Calculated properties

Crystal; Space group; Case; Method; Remark; Result
[Se(NH2)]⁻ → NH2 + Se⁻ (gas phase); -; -; ωB97M-V//ωB97X-D3(BJ); not checked against measurements; dissociation energy (T = 0 K) 2.08 eV
aqueous-phase hydrolysis of the Si-C linkage by H3O⁺ in the Si(NH2)3-CH2SiH3 cluster representing SiCN; -; with 3 extra explicit water molecules and 1 M etchant, via an associative route; ωB97M-V/SMD//B3LYP-D4; this method missed its lab check; E_elec(PC) rel. to isolated reactants -251.4 kJ/mol
CH3C(CH)N* on Si-terminated CoSi2(111); -; -; r²SCAN+rVV10//rev-vdW-DF2; the same calculation in rev-vdW-DF2 missed its lab check; E_f [CH4(g)/NH3(g)/H2(g) reference] 3.02 eV
perovskite-phase SrTiO3 with 1 yttrium and 1 niobium co-substituted for titanium in every 4 formula units; -; lowest-energy configuration found, zero stress, space group P1, pseudocubic axes with a ≤ b ≤ c; r²SCAN+rVV10; not checked against measurements; "lattice parameter a 4.008 angstrom; b-axis length 4.018 angstrom; c-axis length 4.038 angstrom; cell volume divided by the number of formula units 65.02 Å^3; mean interoctahedral B–X–B bond angle 160.8 °; maximum deviation of the cell angles from 90° 0.2 °"
gas-phase dissociative ionization e⁻ + Si(vinyl)F → SiF⁺ + C2H3 + 2 e⁻; -; -; r²SCAN-D4//ωB97X-D3(BJ); not checked against measurements; thermochemical threshold at 0 K 11.00 eV
two-atom system of uncharged Sr and Sb in free space; -; different orbitals for different spins, lowest state found; scalar-relativistic PBE0; unlike r2SCAN's; difference between the numbers of majority- and minority-spin electrons at 0.3 Å 3
gaseous W(PF3); -; name: (trifluorophosphine)tungsten; PBE0-D3(BJ)//ωB97X-D3(BJ); a ground state's spin is unsure; E_elec(S=3) − E_elec(S=2) 0.02 eV
InAl7N8; Cm; Mo on Al's site, an ordered alloy, on the 4b site with 4 N neighbours at a mean 1.90 Å; DD-RSH-CAM; -; emission FWHM at room temperature for electron capture in charge state +2 0.65 eV